- baddeleyite (ZrO2), Nb-F pair (Nb_Zr–F_i), charge +1, spin 1/2, about C1 symmetry, nucleus: Zr with 7 O at 2.05 to 2.28 Å, 3.03 Å from the atom with the most spin: DD-PBE0 on HSE06 geometries (remark: a lower, rearranged state exists) e²qQ/h (⁹¹Zr) -21.5 MHz, net unpaired spin inside the atomic Voronoi polyhedron -0.006 electrons
- HfZrO4 [Pc], F-La pair (F_O–La_Zr), polar orthorhombic phase, Hf and Zr in alternate (001) planes, charge -1, spin 1/2, on the O site with 1 Hf and 2 Zr at a mean 2.11 Å, about C1 symmetry, nucleus: Zr with 7 O at 2.07 to 2.22 Å, 3.3 Å from the atom with the most spin: PBEsol on HSE06 geometries (remark: not checked against measurements; this charge is never the stable one; the sign means little, as η is near 1) e²qQ/h (⁹¹Zr) -11.4 MHz